With HSE06, we obtain for a (11-20)-oriented film of Gd2O3 (~7 Å thick, outermost Gd replaced by Ga) an ionization energy of 7.48 eV.